Calculated properties

r2SCAN meta-GGA gives KMgBe2F8 (No. 2) a NN Be–F separation of 1.51 Å, a NN Mg–F separation of 1.95 Å and a NN K–F separation of 2.66 Å.
r2SCAN meta-GGA predicts that Zr3WMn8 (No. 1) has a d_NN(Mn–Mn) of 2.46 Å, a NN W–Mn separation of 2.83 Å and a NN Zr–Mn separation of 2.87 Å.
r2SCAN meta-GGA gives K2Sb2(SO4)F6 (No. 14) a NN S–O separation of 1.48 Å, a NN Sb–F separation of 1.94 Å and a NN K–F separation of 2.68 Å.
r2SCAN meta-GGA gives La6Co3Ga (No. 11) a NN La–Co separation of 2.58 Å and a NN La–Ga separation of 3.19 Å.
r2SCAN+rVV10 gives NaAcOBr2 (No. 129) a NN Ac–O separation of 2.47 Å and a NN Na–Br separation of 2.87 Å.
r2SCAN meta-GGA gives TaMnNi14 (No. 123) a d_NN(Ni–Ni) of 2.46 Å, a NN Mn–Ni separation of 2.51 Å and a NN Ta–Ni separation of 2.51 Å.
r2SCAN+rVV10 predicts that Cs2Sr2BiP (No. 99) has a NN Sr–P separation of 3.08 Å, a NN Sr–Bi separation of 3.34 Å, a NN Cs–Bi separation of 3.69 Å and a NN Cs–P separation of 3.75 Å.
r2SCAN meta-GGA predicts that LaMn3Si2 (No. 12) has a d_NN(Si–Si) of 2.43 Å, a NN Mn–Si separation of 2.48 Å and a NN La–Si separation of 3.14 Å.
r2SCAN meta-GGA predicts that Sc4AsSe3 (I4/mmm) has a NN Sc–As separation of 2.63 Å and a NN Sc–Se separation of 2.73 Å.
r2SCAN meta-GGA gives ScTiSnN (No. 164) a NN Ti–N separation of 2.12 Å, a NN Sc–N separation of 2.21 Å and a NN Ti–Sn separation of 2.96 Å.
r2SCAN+rVV10 gives C12H12Dy2N2O16 (P-1) a NN H–O separation of 0.97 Å, a NN H–C separation of 1.09 Å, a NN C–O separation of 1.25 Å, a NN N–C separation of 1.33 Å and a NN Dy–O separation of 2.24 Å.
r2SCAN meta-GGA predicts that Ba2Mg6ZnAl (R-3m) has a NN Mg–Zn separation of 2.62 Å, a NN Mg–Al separation of 2.85 Å and a NN Ba–Mg separation of 3.79 Å.